Calculated properties

Si on Al's site next to interstitial H in alpha-Al2O3 [R-3c] (charge 0, C1 symmetry, local vibrational mode: the 3rd highest of 3, a bend or wag of H across its bond to Si) was studied in RPBE at r2SCAN's lattice (remark: the structure may be metastable in r2SCAN), where its mode frequency (harmonic) equals 1197 cm⁻¹.
The band of the antisymmetric N-H stretch of NH2 bonded to Si (2 modes per cell) at the reacting site after the step N-H* + Hf(NMe2)4 → N-Hf(NMe2)3* + HNMe2 on β-Si3N4(0001) functionalized with NH2 at 6.0/nm² and NH at 6.0/nm² (cell area 1.5 nm²) was studied in r2SCAN+rVV10 (remark: such values missed their lab check in r2SCAN+rVV10; the product may have lower forms), where its intensity-weighted centroid of the harmonic frequencies equals 3589 cm⁻¹, its anharmonic wavenumber estimated from a Morse potential equals 3430 cm⁻¹ and its harmonic frequency of the deuterated isotopologue (D replacing H) equals 2645 cm⁻¹.
Within r2SCAN+rVV10, the band of the O-H stretch of OH bonded to Si (2 modes per cell) at the reacting site before the step O-H* + SiPh(OMe)3 → O-SiPh(OMe)2* + MeOH on amorphous SiO2 with 4.1 OH/nm² (cell area 1.5 nm²) (remark: such values missed their lab check in r2SCAN+rVV10; one small patch, and a learned potential made the glass) is found to have an intensity-weighted centroid of the harmonic frequencies of 3842 cm⁻¹, an anharmonic wavenumber estimated from a Morse potential of 3657 cm⁻¹ and a harmonic frequency of the deuterated isotopologue (D replacing H) of 2798 cm⁻¹.
C on O's site next to Si on Zr's site in monoclinic ZrO2 [P21/c] (charge +4, at a 3-fold site of O, C1 symmetry, local vibrational mode: the 2nd highest of 3, mainly a stretch of O-C) was studied in PBEsol at r2SCAN's lattice (remark: its lab check passed, but had no case like this), where its mode frequency (harmonic) equals 1343 cm⁻¹.
The band of the rock of CH3 bonded to C (mixed with the rock of CH2 bonded to C and N; the 3rd highest in wavenumber of 3 such; one mode per cell) at the reacting site after the step O-H* + Hf(NEtMe)4 → O-Hf(NEtMe)3* + HNEtMe on Ge(100)-(2×1) surface made up of H–Ge–Ge–OH dimers with all OH groups on one side of the row (cell area 1.3 nm²) was studied in GGA-PBEsol (remark: the product may have lower forms), where its harmonic normal-mode frequency equals 776 cm⁻¹.
Within RPBE at r2SCAN's lattice, B on Ga's site next to F on N's site in wurtzite GaN [P63mc] (charge +2, Cs symmetry, local vibrational mode: the 3rd highest of 9, mostly of atoms other than the defect's B and F) is found to have a mode frequency (harmonic) of 812 cm⁻¹.
The band of the antisymmetric Hf-Cl stretch of Cl bonded to Hf (2 modes per cell) at the reacting site after the step Si-H* + HfCl4 → Si-HfCl3* + HCl on H:Si0.5Ge0.5(100)-2×1 with both atoms of every dimer singly H-terminated (cell area 1.2 nm²) was studied in r2SCAN+rVV10 (remark: one random arrangement of the alloy; the product may have lower forms), where its intensity-weighted centroid of the harmonic frequencies equals 395 cm⁻¹ and its harmonic frequency of the deuterated isotopologue (D replacing H) equals 395 cm⁻¹.
Within RPBE at r2SCAN's lattice, the B_Mg–B_Mg complex in MgO (charge 0, C2 symmetry, local vibrational mode: the highest of 6, shared by the defect's B and B) (remark: its lab check passed, but had no case like this; the structure may be metastable in r2SCAN) is found to have a mode frequency (harmonic) of 1323 cm⁻¹.
Within ωB97X-D3(BJ), gaseous InF3⁻ (doublet, anion of: indium trifluoride) is found to have an ω_harm (mode 1 of 6, numbered by increasing wavenumber) of 131 cm⁻¹, an ω_harm (mode 2 of 6, numbered by increasing wavenumber) of 134 cm⁻¹, an ω_harm (mode 3 of 6, numbered by increasing wavenumber) of 163 cm⁻¹, an ω_harm (mode 4 of 6, numbered by increasing wavenumber) of 482 cm⁻¹, an ω_harm (mode 5 of 6, numbered by increasing wavenumber) of 483 cm⁻¹ and an ω_harm (mode 6 of 6, numbered by increasing wavenumber) of 490 cm⁻¹.
Within ωB97X-D3(BJ), gaseous CrCl3 (name: chromium trichloride) is found to have an ω_harm (mode 1 of 6, numbered by increasing wavenumber) of 70 cm⁻¹, an ω_harm (mode 2 of 6, numbered by increasing wavenumber) of 107 cm⁻¹, an ω_harm (mode 3 of 6, numbered by increasing wavenumber) of 108 cm⁻¹, an ω_harm (mode 4 of 6, numbered by increasing wavenumber) of 387 cm⁻¹, an ω_harm (mode 5 of 6, numbered by increasing wavenumber) of 511 cm⁻¹ and an ω_harm (mode 6 of 6, numbered by increasing wavenumber) of 511 cm⁻¹.
Within r2SCAN+rVV10, the band of the antisymmetric Si-H stretch of SiH3 bonded to Ge (4 modes per cell) at the reacting site after the step Si2H6(g) → SiH3* + SiH3* (at the two atoms of one dimer (bare Ge and bare Ge)) on otherwise H-passivated Si(001)-(2×1) surface (cell area 2.4 nm²) (remark: the product may have lower forms) is found to have an intensity-weighted centroid of the harmonic frequencies of 2217 cm⁻¹, an anharmonic wavenumber estimated from a Morse potential of 2140 cm⁻¹ and a harmonic frequency of the deuterated isotopologue (D replacing H) of 1602 cm⁻¹.
gaseous SbFBr2 (name: dibromofluoroantimony) was studied in ωB97X-D3(BJ), where its ω_harm (mode 1 of 6, numbered by increasing wavenumber) equals 87 cm⁻¹, its ω_harm (mode 2 of 6, numbered by increasing wavenumber) equals 151 cm⁻¹, its ω_harm (mode 3 of 6, numbered by increasing wavenumber) equals 164 cm⁻¹, its ω_harm (mode 4 of 6, numbered by increasing wavenumber) equals 276 cm⁻¹, its ω_harm (mode 5 of 6, numbered by increasing wavenumber) equals 283 cm⁻¹ and its ω_harm (mode 6 of 6, numbered by increasing wavenumber) equals 634 cm⁻¹.
The Cl_S–C_S complex in 2H-MoS2 [#194] (2H polytype, at the measured lattice, charge -1, C3v symmetry, local vibrational mode: the 2nd highest of 2) was studied in r²SCAN, where its mode frequency (harmonic) equals 607 cm⁻¹ and its ω_harm (¹²C → ¹³C at the defect's C) equals 586 cm⁻¹.
The band of the C-C stretch of CH bonded to two C and Ru (mixed with the bend of CH bonded to two C and Ru; the 4th highest in wavenumber of 4 such; one mode per cell) at the reacting site after the step aniline → NHPh* + H* (aniline dissociates at a bond to H) on bare Ru(0001) surface (cell area 1.0 nm²) was studied in GGA-PBEsol (remark: such values missed their lab check in r2SCAN+rVV10; the product may have lower forms), where its harmonic normal-mode frequency equals 914 cm⁻¹.
Within rev-vdW-DF2, the band of the antisymmetric N-H stretch of weakly hydrogen-bonded NH2 bonded to Al (3 modes per cell) at the reacting site after the step N-H* + HfCl4 → N-HfCl3* + HCl on AlN(10-10) slab with a single H adsorbed on every top-layer N and a single NH2 on every top-layer Al (cell area 0.9 nm²) (remark: the product may have lower forms) is found to have an intensity-weighted centroid of the harmonic frequencies of 3442 cm⁻¹.
Within r²SCAN, a vacancy of O next to interstitial H in HfZrO4 [Pc] (polar orthorhombic phase, Hf and Zr in alternate (001) planes, charge -3, at a 3-fold site of O, C1 symmetry, local vibrational mode: the 2nd highest of 3) is found to have a mode frequency (harmonic) of 1135 cm⁻¹, an ω_harm (96-site cell, 1 k-point) of 1153 cm⁻¹ and an ω_harm (defect H → D) of 813 cm⁻¹.